When the (11-20) surface plane of AuAlTe<sub>2</sub> [R3m] (4.5 Å slab) is calculated with DFT-PBEsol, the ionization potential is 5.5 eV. We ran DFT-PBEsol on the (11-20) InGaAl2P4 surface [R3m, rhombohedral] (5.9 Å thin film) and found that its ionization potential is 5.6 eV. We ran DFT (LDA) on the (0001) surface plane of ilmenite-type MgTiO<sub>3</sub> (18.5 Å slab) and found that its ionization potential is 6.0 eV. When the (010) surface plane of Cd<sub>2</sub>HgSTe<sub>2</sub> [Imm2] (8.9 Å slab) is calculated with DFT (LDA), the ionization potential is 5.3 eV. We ran DFT-PBEsol on the (110) surface plane of chalcopyrite AgInSe<sub>2</sub> [I-42d] (10.7 Å slab) and found that its ionization potential is 5.6 eV. When a freestanding sheet of InI is calculated with DFT (r2SCAN), the ionization potential is 5.1 eV. When a freestanding sheet of ordered Zn<sub>0.75</sub>Cd<sub>0.25</sub>Cl<sub>2</sub> [R-3m] (2 layers thick) is calculated with HSE06@PBE, the ionization potential is 8.7 eV. When the (010) surface plane of BiSb<sub>3</sub>Se<sub>2</sub>Te<sub>4</sub> [Cm] (4.2 Å slab) is calculated with HSE06@PBE, the ionization potential is 5.2 eV.